First-principles data

DFT-PBEsol predicts that titanium tin carbide (Ti2SnC) (R3m, no. 160) has a resistivity of a square wire of width 8 nm at room temperature of 19.0 μΩ cm. DFT-PBEsol gives CsCl-type HoZn a resistivity of a square wire of width 8 nm at room temperature of 85.4 μΩ cm.